r2SCAN meta-GGA run on zinc-blende cadmium(II) sulfide, interstitial Si atom (remark: the guest may have taken a host atom's site) finished: shortest Si–S bond length, q = +4 = 2.16 Å, shortest Si–S bond length, q = +2 = 2.19 Å